Simulation summary

MS-B86bl run on Cu5Al in F-43m finished: DOS within ~0.2 eV of EF = 0.442 states/eV per atom
mBEEF run on PbSi5C2 in Amm2 finished: DOS within ~0.2 eV of EF = 0.192 states/eV per atom
DFT-r2SCAN run on Sc2TiCu3 in Cmmm finished: DOS within ~0.2 eV of EF = 0.853 states/eV per atom, degree of spin polarisation around EF = 27.72 %, maximum atom-resolved spin moment = 0.826 μ_B
DFT-HSE06 run on Hf2NbAlC4 in Pmmm finished: DOS within ~0.2 eV of EF = 0.097 states/eV per atom